{"formula": "ordered Zr0.5Ti0.5Co", "sg": "P4/mmm", "xc": "r2SCAN meta-GGA", "interband ε2 (0.5 eV)": 35, "interband ε2 (0.75 eV)": 28, "interband ε2 (1 eV)": 15, "interband ε2 (1.25 eV)": 11, "interband ε2 (1.5 eV)": 16, "interband ε2 (2 eV)": 19}
{"formula": "Ag12GaAl3", "sg": "P4/mmm", "xc": "r2SCAN meta-GGA", "interband ε2 (0.5 eV)": 29, "interband ε2 (0.75 eV)": 32, "interband ε2 (1 eV)": 12, "interband ε2 (1.25 eV)": 9.3, "interband ε2 (1.5 eV)": 11, "interband ε2 (2 eV)": 8.6}
{"formula": "Mg2PdAl6", "sg": "P-3m1", "xc": "r2SCAN meta-GGA", "interband ε2 (3 eV)": 15, "interband ε2 (5 eV)": 4.0}
{"formula": "TiNb2B4", "sg": "Immm", "xc": "r2SCAN meta-GGA", "interband ε2 (3 eV)": 17, "interband ε2 (5 eV)": 12}
{"formula": "AgInGa6", "sg": "Pmm2", "xc": "r2SCAN meta-GGA", "interband ε2 (0.5 eV)": 132, "interband ε2 (0.75 eV)": 81, "interband ε2 (1 eV)": 70, "interband ε2 (1.25 eV)": 54, "interband ε2 (1.5 eV)": 44, "interband ε2 (2 eV)": 35}
{"formula": "AuCaIn4", "sg": "Cmcm", "xc": "r2SCAN meta-GGA", "interband ε2 (0.5 eV)": 104, "interband ε2 (0.75 eV)": 67, "interband ε2 (1 eV)": 52, "interband ε2 (1.25 eV)": 46, "interband ε2 (1.5 eV)": 38, "interband ε2 (2 eV)": 25}
{"formula": "TiW2", "sg": "P-3m1", "xc": "r2SCAN meta-GGA", "interband ε2 (0.5 eV)": 59, "interband ε2 (0.75 eV)": 52, "interband ε2 (1 eV)": 33, "interband ε2 (1.25 eV)": 40, "interband ε2 (1.5 eV)": 30, "interband ε2 (2 eV)": 21}
{"formula": "Nb5PdRu6", "sg": "Immm", "xc": "r2SCAN meta-GGA", "interband ε2 (0.5 eV)": 69, "interband ε2 (0.75 eV)": 43, "interband ε2 (1 eV)": 39, "interband ε2 (1.25 eV)": 37, "interband ε2 (1.5 eV)": 38, "interband ε2 (2 eV)": 39}
{"formula": "Pt4Rh2Sb", "sg": "C2/m", "xc": "r2SCAN meta-GGA", "interband ε2 (0.5 eV)": 157, "interband ε2 (0.75 eV)": 101, "interband ε2 (1 eV)": 72, "interband ε2 (1.25 eV)": 49, "interband ε2 (1.5 eV)": 39, "interband ε2 (2 eV)": 28}
{"formula": "Bi3Te4", "sg": "C2/m", "xc": "r²SCAN+rVV10", "interband ε2 (3 eV)": 19, "interband ε2 (5 eV)": 5.2}
{"formula": "CoGe2Hf6", "sg": "P-62m", "xc": "r2SCAN meta-GGA", "interband ε2 (3 eV)": 15, "interband ε2 (5 eV)": 8.6}
{"formula": "ZrTi2Ir2In3", "sg": "Amm2", "xc": "r2SCAN meta-GGA", "interband ε2 (3 eV)": 18, "interband ε2 (5 eV)": 12}
{"formula": "SrRhIrGa2", "sg": "I-4m2", "xc": "r2SCAN meta-GGA", "interband ε2 (0.5 eV)": 17, "interband ε2 (0.75 eV)": 23, "interband ε2 (1 eV)": 48, "interband ε2 (1.25 eV)": 44, "interband ε2 (1.5 eV)": 31, "interband ε2 (2 eV)": 18}
{"formula": "N3Sc2Zr2", "sg": "C2/m", "xc": "r2SCAN meta-GGA", "interband ε2 (3 eV)": 7.8, "interband ε2 (5 eV)": 5.4}
{"formula": "CoTa2Ti2", "sg": "I4/mmm", "xc": "r2SCAN meta-GGA", "interband ε2 (3 eV)": 17, "interband ε2 (5 eV)": 11}
{"formula": "AlGa2Mg2", "sg": "P4/mbm", "xc": "r2SCAN meta-GGA", "interband ε2 (3 eV)": 10, "interband ε2 (5 eV)": 3.1}